BEEF-vdW predicts that Ca2LaFe3O9 (P-3m1) has a net magnetization of 0.66 Bohr magnetons per atom.

HISS gives a MnIr4(1 1 0) slab (I4/m, no. 87) (12.7 Å thick) (remark: not the ground state) a net magnetization of 0.87 Bohr magnetons per atom.

HSE12 predicts that a (010) thin film of BaSr2FeO5 (approximately 12 Å thick, indexed in the unit cell of the ordered structure) has a net magnetization of 0.44 Bohr magnetons per atom.

HSE06 gives the (100) surface of ZrFe4Si2 (P42/mnm) (10.3 Å film) a net magnetization of 1.49 Bohr magnetons per atom.

OFR2 gives MgZn2NiO4 (Cmmm) a net magnetization of 0.25 Bohr magnetons per atom.

r2SCAN gives FeCoPt (P-6m2, no. 187) a net magnetization of 1.73 Bohr magnetons per atom.

HSE12s predicts that a NbMnAs(10-10) slab (P-62m, no. 189) (5.6 Å thick) (remark: not the ground state) has a net magnetization of 0.94 Bohr magnetons per atom.

HSE06 predicts that FeF2 (Pbcn) (remark: not the ground state) has a net magnetization of 1.33 Bohr magnetons per atom. In the lab, FeF2 (amorphous) shows a saturation moment per atom of 1.3 μB (film, approximate; saturated at high field, below 21 K, magnetization).